Calculated properties

orthorhombic AlCaBa₂Ge₂ in No. 72
functional: DFT-r2SCAN
site moments (Ba): 0.09 μB
site moments (Ca): 0.04 μB
site moments (Al): 0.03 μB

trigonal NpAgCs₂I₆ in No. 164
functional: r2SCAN+rVV10
electron mass (in the ab plane): 48 m_e

ScCu9Ga2 in R-3m
functional: DFT-r2SCAN
electrons per atom (filled shells, Sc 3d): 1.9
band centre from the Fermi level (filled shells, Sc 3d): -2.37 eV
electrons per atom (filled shells, Cu 3d): 9.7
band centre from the Fermi level (filled shells, Cu 3d): -3.23 eV
electrons per atom (filled shells, Ga 4s): 1.4
band centre from the Fermi level (filled shells, Ga 4s): -6.13 eV

monoclinic Y₄GeTe₄ in No. 12
functional: r2SCAN+rVV10
mean Bader charge (Y): 1.80 e
mean Bader charge (Ge): -2.11 e
mean Bader charge (Te): -1.27 e